RuNiAl2 (space group P4/mmm), (110) surface, 10.5 Å film
functional: SevenNet-l3i5 (machine-learned potential)
E_surf: 1.78 J/m²

tetragonal LuRu2Si2 (space group I4/mmm), neutral Lu vacancy, 25 atoms/cell
functional: DFT (r2SCAN)
DOS within ~0.4 eV of EF: 0.460 states/eV per atom